Computed values

We ran ωB97M-V/SMD//B3LYP-D4 with no outer waters on [Sn(OH)3]⁻(aq) (trigonal pyramidal, spin multiplicity 1) and found that its HOMO energy level (E_HOMO) is -8.161 eV, its lowest unoccupied molecular orbital (LUMO) energy (state may be diffuse) is 1.052 eV, its ΔE_solv (continuum model) is -316.3 kJ mol⁻¹ and its μ (center-of-mass origin) is 9.01 D. When SiI3N(C(CH3)(NCH(CH3)2))(CH(CH3)2)* → iPr-amd* + SiI3* on the Co/Si-terminated CoSi(100) surface (iPr-amd: N,N'-diisopropylacetamidinate) is calculated with optB88-vdW//rev-vdW-DF2 (remark: not checked against measurements; an adsorbate has partly split; a lower, chelated state may have been missed), the ΔE_rxn (species adsorbed separately) is -1.54 eV.